Simulation summary

At the mBEEF level, Sr2AsBr (R-3m, No. 166) (biaxially strained by +1.2% in the (0001) plane) shows an energy relative to the unstrained structure of 1.696 meV per atom and a mean biaxial stress (tension positive) of 0.793 GPa. According to r²SCAN, Zn2Sn2P3As (C2) has an electron band mass of 0.08 m_0. According to EAM (force field), W5Ag (Cmmm, No. 65) (+2% (001) biaxial strain, out-of-plane dimension fixed) has an energy relative to the unstrained structure of 23.64 meV per atom and a mean biaxial stress (tension positive) of 11.21 GPa. At the PBEsol level, BeHgCdSe3 (Imm2, No. 44) (remark: without LO-TO splitting) shows a maximum zone-center phonon frequency (no LO-TO splitting) of 466 cm⁻¹. At the PBEsol level, NbIr2 (I41/amd, No. 141) shows a calculated density of 16.80 g/cm³, an avg. NN distance r_NN of 2.701 Å and an average distance from Ir to its 6 nearest neighbors of 2.555 Å. According to r²SCAN, PbGe (P3m1, No. 156) (remark: without LO-TO splitting) has a maximum zone-center phonon frequency (no LO-TO splitting) of 231 cm⁻¹. At the PBEsol level, BaNbCuAs2 (I-4m2) shows a product of resistivity and electron mean free path in the ab plane of 14.42 10⁻¹⁶ Ω m², a c-axis resistivity–mean free path product of 38.36 10⁻¹⁶ Ω m², a Poisson's ratio from the Hill-averaged bulk and shear moduli of 0.299, a longitudinal sound speed in the polycrystalline material of 4.111 km s⁻¹, a v_t (polycrystal) of 2.203 km s⁻¹ and a Θ_D (elastic) of 261.9 K. According to PBEsol, MgSi2 (R-3m, No. 166) has a phonon-limited in-plane resistivity ρ_ab at 300 K of 35.58 μΩ-cm, a phonon-limited resistivity along the c axis at 300 K of 17.52 μΩ-cm, an electron-phonon interaction constant lambda of 0.612 and a conduction-electron mean free path at 300 K of 6.503 nm. At the optB88-vdW level, Cs2HfCl4Br2 (C2/m, No. 12) shows a Θ_D (elastic) of 150.1 K. According to LDA, Cs2SeF2Cl4 (I4/mmm, No. 139) (+2.25% strain along the [110] axis, no transverse cell relaxation) has a calculated E_g of 2.14 eV. At the LDA level, IrPdCuGa (F-43m) shows a V/N of 13.0 Å3/atom. At the PBEsol level, Mg2WCu3 (P4/mmm, No. 123) shows a D(E) averaged from about 0.2 eV below to about 0.2 eV above E_F of 0.412 states/eV per atom, an intraband plasma frequency ω_p (isotropic average) of 6.211 eV, a Drude ħω_p (ab-plane component) of 6.706 eV, an intraband plasma frequency ω_p (E ∥ c) of 5.078 eV, a directionally averaged resistivity–mean free path product of 9.478 10⁻¹⁶ Ω m² and a product of resistivity and electron mean free path in the ab plane of 8.737 10⁻¹⁶ Ω m². At the r²SCAN level, AlNbO4 (F-43m) shows an enthalpy of formation of -3.04 eV/atom. According to PBEsol, MgSc2O4 (R3m) has a V/N of 11.7 Å3/atom. At the HSE06 level, SrEuIr4Ge4 (Cmmm, No. 65) shows an enthalpy of formation of -0.78 eV/atom. At the SevenNet-0 (machine-learned potential) level, CsKTl2Pb2 (P4mm, No. 99) shows a V/N of 43.3 Å3/atom. At the r²SCAN level, Pb3Zn3Se5Te (P3m1, No. 156) shows a calculated density of 6.000 g/cm³, an avg. NN distance r_NN of 2.632 Å, a unit-cell edge length a of 4.169 Å, a cell parameter along the c axis of 24.65 Å and a mean Pb-site bond distance (CN = 4) of 2.971 Å. At the HISS level, gold (uniaxial strain ∥ [001]: +3%) shows a D(E) averaged from about 0.2 eV below to about 0.2 eV above E_F of 0.222 states/eV per atom, an average electron speed at the Fermi level of 17.30 10⁵ m/s, an energy relative to the unstrained structure of 2.248 meV per atom and a uniaxial tensile stress (negative in compression) of 1.289 GPa. At the GFN1-xTB (tight binding) level, SiGe (R-3m) shows a calculated E_g of 0.31 eV. Experimentally, Si0.5Ge0.5 (alloy, amorphous) has an optical gap of 1.43 eV (film, hydrogenated a-Si,Ge:H, about 50 at.% Ge, magnetron sputtered, Tauc plot). At the PBEsol level, LuCuSnS3 (P21/m, No. 11) (remark: without LO-TO splitting) shows a maximum zone-center phonon frequency (no LO-TO splitting) of 305 cm⁻¹. At the PBEsol level, HfRu2Ti (P4/mmm) shows a phonon-limited in-plane resistivity ρ_ab at 300 K of 5.940 μΩ-cm, a phonon-limited resistivity along the c axis at 300 K of 5.850 μΩ-cm, an electron-phonon interaction constant lambda of 0.142 and a conduction-electron mean free path at 300 K of 34.38 nm. According to PBEsol, LaRhH6 (R-3m, No. 166) has a harmonic average of the effective mass of holes over crystal directions of 0.388 m_0, a Voigt–Reuss–Hill shear modulus of 48.01 GPa, a Hill-averaged Young's modulus of 117.8 GPa, a c11 of 153.5 GPa and a c12 of 40.31 GPa. At the PBEsol level, orthorhombic caesium lead bromide (uniaxial strain ∥ [100]: +2.4%) shows an energy relative to the unstrained structure of 0.683 meV per atom and a uniaxial tensile stress (negative in compression) of 0.233 GPa. At the HSE06 level, V2CSn (P63/mmc, No. 194) (constrained to the V2CGe lattice) shows a calculated E_g of 0.00 eV. According to PBEsol, BaNa2HfSe3S (Cm, No. 8) has a calculated density of 4.932 g/cm³, an avg. NN distance r_NN of 2.624 Å, a unit-cell edge length a of 8.116 Å, a unit-cell edge length b of 11.07 Å, a cell parameter along the c axis of 6.015 Å and an angle β between the conventional lattice vectors a and c of 128.2 degrees. According to MVS, SnPtS2TeSe (C2/m) (+1.2% uniaxial strain along [010]) has a calculated E_g of 0.79 eV. According to PBEsol, cadmium peroxide (Pa-3, No. 205) (constrained to the ZnO2 lattice) (remark: without LO-TO splitting) has a maximum zone-center phonon frequency (no LO-TO splitting) of 1037 cm⁻¹. According to r²SCAN, Ag2SnSb2 (R-3m, No. 166) has a calculated density of 7.800 g/cm³, an avg. NN distance r_NN of 2.874 Å, a unit-cell edge length a of 4.206 Å, a cell parameter along the c axis of 24.09 Å and a mean Ag-site bond distance (CN = 6) of 2.878 Å. According to PBEsol, In2SiS (R-3m, No. 166) has a V/N of 21.3 Å3/atom. According to LDA, TaCu3 (Fm-3m) has a V/N of 12.5 Å3/atom. At the HSE06 level, La2Fe2Si2C (C2/m, No. 12) shows a V/N of 17.4 Å3/atom. At the r²SCAN level, cobalt digermanide (Cmce, No. 64) (+1.5% (001) biaxial strain, out-of-plane dimension fixed) shows an avg. NN distance r_NN of 2.469 Å, a shortest Ge–neighbor distance in the first coordination shell of 2.466 Å and a largest Ge–ligand distance in the first coordination shell of 3.022 Å.